Q: What does GGA-PBEsol give for a neutral strontium-site vacancy (V_Sr) (12-fold site) in Sr6ZnIn [C2/m] (32-atom host supercell, chemical potentials taken from the elemental phases)?
A: The energy of formation is 0.99 eV.